DFT results

* PbHfSiGeO8 (space group Imm2): PBE computed band gap 0.57 eV
* GaAlIn4As2Sb4 (space group Cm): PBEsol computed band gap 0.00 eV
* ordered Hf0.25Ti0.75N (space group P4/mmm), +3% (100) biaxial strain: PBE computed band gap 0.00 eV
* alpha-sodium cobalt oxide, at 15 GPa: GW (G0W0 from PBE) computed band gap 2.06 eV